First-principles data

Formula, Space group, Case, Functional, Remark, Result
chalcopyrite MgSiAs2, I-42d, -, r2SCAN0, -, onset energy of strong light absorption (abs. coeff. 10/μm) 3.695 eV; 589 nm reflectivity 24.12 %; refractive index at 589 nm 2.930; 589 nm extinction coefficient 0.000; refractive index at 193 nm 2.497; 193 nm extinction coefficient 2.603
BeAg2GeTe3S, P1, -, r²SCAN, -, onset energy of strong light absorption (abs. coeff. 10/μm) 1.499 eV; 589 nm reflectivity 27.80 %; refractive index at 589 nm 2.690; 589 nm extinction coefficient 1.135; refractive index at 193 nm 1.731; 193 nm extinction coefficient 2.046
BiO2PSr5, No. 8, on the lattice of Ba5BiPO2, GGA-PBEsol, -, onset energy of strong light absorption (abs. coeff. 10/μm) 1.556 eV; 589 nm reflectivity 37.55 %; refractive index at 589 nm 3.455; 589 nm extinction coefficient 1.510; refractive index at 193 nm 1.102; 193 nm extinction coefficient 1.249
HfZrSnS3Se3, Cm, -, HSE06+D3(BJ), -, onset energy of strong light absorption (abs. coeff. 10/μm) 2.112 eV; 589 nm reflectivity 34.18 %; refractive index at 589 nm 3.757; refractive index at 193 nm 2.613; 193 nm extinction coefficient 2.090
MgS6Zn5, No. 21, -1% uniaxial strain along [001], evGW0@PBEsol, -, onset energy of strong light absorption (abs. coeff. 10/μm) 5.005 eV; 589 nm reflectivity 15.11 %; refractive index at 589 nm 2.272; 589 nm extinction coefficient 0.000; refractive index at 193 nm 2.980; 193 nm extinction coefficient 0.845
gurimite (Ba3O8V2), -, -, rMGGAC, doubtful: the differences between the cells may be largely numerical noise or rounding, onset energy of strong light absorption (abs. coeff. 10/μm) 4.750 eV; 589 nm reflectivity 12.16 %; refractive index at 589 nm 2.071; refractive index at 193 nm 1.990; 193 nm extinction coefficient 0.928
C2N2S, No. 64, -, optPBE-vdW, -, onset energy of strong light absorption (abs. coeff. 10/μm) 4.928 eV; 589 nm reflectivity 8.695 %; refractive index at 589 nm 1.836; 589 nm extinction coefficient 0.000; refractive index at 193 nm 2.585; 193 nm extinction coefficient 1.612
HgNa2SSe3Si, No. 8, on the lattice of Ag2HgSiSSe3, GGA-PBEsol, -, onset energy of strong light absorption (abs. coeff. 10/μm) 1.933 eV; 589 nm reflectivity 29.38 %; refractive index at 589 nm 3.175; 589 nm extinction coefficient 0.744; refractive index at 193 nm 2.285; 193 nm extinction coefficient 1.547